Calculated properties

DFT-LDA gives Li2HgSnS3Te (Cm, no. 8) a volume of 23.6 A^3/atom.
PET-OMat-S (machine-learned potential) predicts that Sr3CaPd4Ag4 (Pmm2, no. 25) has a volume of 22.0 A^3/atom.